{"compound": "gaseous MoCp(CO)(NO)", "system": "name: carbonyl(cyclopentadienyl)(nitrosyl)molybdenum", "method": "PBE0-D3(BJ)//ωB97X-D3(BJ)", "remark": "not checked against measurements", "vertical first electron affinity [eV]": 1.19, "adiabatic electron affinity (AEA) [eV]": 1.56, "vertical detachment energy of the anion [eV]": 2.00}
{"compound": "Al(C₂H₅)F₂ adsorbate on Al-terminated γ-TiAl (110)", "method": "detailed balance with unit sticking on r2SCAN+rVV10//rev-vdW-DF2", "remark": "the same calculation in rev-vdW-DF2 missed its lab check on binding energies; the slab's lower magnetic state isn't used", "desorption rate constant at 200 °C, log10(k/s⁻¹)": -5.5, "desorption rate constant at 300 °C, log10(k/s⁻¹)": -1.4, "desorption rate constant at 400 °C, log10(k/s⁻¹)": 1.4}
{"compound": "bare C54-TiSi2(001)", "system": "reaction HfCp(NMe2)3 → Hf(NMe2)3* + C5H5* (HfCp(NMe2)3 = (cyclopentadienyl)tris(dimethylamido)hafnium), 1.57 nm² cell", "method": "optB88-vdW//r2SCAN+rVV10", "remark": "r2SCAN+rVV10 missed its lab check on barriers; a higher saddle may lie on the way; the adsorbed molecule has a nearly broken bond; the slab has a lower form", "activation barrier relative to the adsorbed state [eV]": 0.50}
{"compound": "o-HfO₂", "space_group": "Pca2₁, no. 29", "system": "F_O center, global-minimum configuration found for each charge state", "method": "HSE", "remark": "not checked against measurements", "charge-state transition level (-1/+1) referenced to the VBM [eV]": 5.51, "pressure coefficient of the (+1/-1) transition level relative to the valence band maximum [meV/GPa]": 12, "pressure coefficient of the energy separation from the (+1/-1) level up to the CBM [meV/GPa]": -3}
{"compound": "InGaZnO4", "space_group": "P2/m", "system": "N on O's site next to Zn on Ga's site, Ga and Zn ordered in rows, charge +3, C1 symmetry, local vibrational mode: the highest of 3", "method": "r²SCAN", "remark": "its lab check passed, but had no case like this", "ν_harm(¹⁵N) − ν_harm(¹⁴N) for isotopic substitution of the defect N [cm⁻¹]": -22.6}
{"compound": "SiO₂ glass", "system": "reaction Si-O + HCl → Si-Cl + H-O of one molecule with one Si-O bond, a single typical 1.62 Å bond between the attacked Si (bound to 4 O) and the leaving O (bound to 2 Si, bond angle 142°)", "method": "r2SCAN+rVV10", "remark": "not checked against measurements; a learned potential made the glass", "relative energy ΔE of the reactant complex (free gas + empty glass = 0) [eV]": -0.37}
{"compound": "wz-GaN with a cation-site In concentration of 16.7%", "system": "fully relaxed, single Ga₄₀In₈N₄₈ SQS", "method": "r2SCAN+rVV10", "V per cation [Å3]": 23.86, "c/a": 1.625, "mean u parameter": 0.3773}
{"compound": "amorphous In2O3", "system": "In atom (bonded to 4 O and 2 H; to 6 O without the defect; 1.84 Å from the defect) at an O vacancy holding two H (charge 0; as two H on metals; the missing O was bonded to 4 In; nearest metals In at 1.8 Å, In at 2.4 Å, In at 2.5 Å, In at 3.1 Å and In at 3.7 Å)", "method": "HSE06 on r2SCAN geometries", "remark": "such values missed their lab check, which had only other elements; a learned potential made the glass", "indium-115 quadrupolar coupling C_Q [MHz]": -246}
{"compound": "[Ti(C₂O₄)(OH)₃(H₂O)]- in aqueous media", "system": "distorted octahedral, singlet, ligand bound by 2 carboxyl O; ligand, in any protonation state: oxalate", "method": "ωB97M-V/SMD//B3LYP-D4 with no outer waters", "E(HOMO) [eV]": -9.910, "lowest virtual orbital energy ε_L (possibly a diffuse state) [eV]": 0.524, "implicit solvation energy [kJ/mol]": -323.4, "μ about the COM [D]": 11.85}
{"compound": "phosphosilicate glass (PSG) with P:Si = 1:8 (Si₃₂P₄O₇₄ model)", "system": "one HF molecule, most stable site in a single supercell, center 2.25 Å from the nearest unperturbed host atom, shortest guest–host distance d(H–O) = 1.48 Å, static", "method": "r2SCAN+rVV10", "remark": "the glass is a bond-switching model", "highest harmonic vibrational wavenumber of the guest in the rigid glass [cm⁻¹]": 3010, "rigid-host harmonic frequency ω of guest mode 2 (in descending order of frequency) [cm⁻¹]": 910, "guest harm. vib. freq. (3rd highest, glass fixed) [cm⁻¹]": 880, "guest harm. vib. freq. (4th highest, glass fixed) [cm⁻¹]": 300, "guest harm. vib. freq. (5th highest, glass fixed) [cm⁻¹]": 120, "guest harm. vib. freq. (6th highest, glass fixed) [cm⁻¹]": 60}
{"compound": "fluorine-terminated m-ZrO₂(1̄11) with a F surface density of 18.0 nm⁻²", "system": "reaction Zr(Me2amd)* + 3 F* → Zr vacancy + ZrF3(Me2amd)(g) (Me2amd = N,N'-dimethylacetamidinate) at a top Zr atom (originally bonded to already come out onto the surface, 6.4 Å from its site, and has 6 F), reconstructed surface, 1.33 nm² cell", "method": "HSE06-D3(BJ)//r2SCAN+rVV10", "remark": "not checked against measurements; includes a rearrangement of the surface; the surface has many rebuilt forms, and lower ones may exist; the surface is metastable, as it has a lower form", "desorption energy of the volatile etch product [eV]": 3.03}
{"compound": "MoC", "space_group": "P-6m2", "system": "Cu migration by the vacancy mechanism, on Mo's site, paired with a vacancy of Mo", "method": "optB86b-vdW on r2SCAN geometries", "remark": "not checked against measurements", "E_b(solute–vacancy), with E_b > 0 for attraction [eV]": 0.50}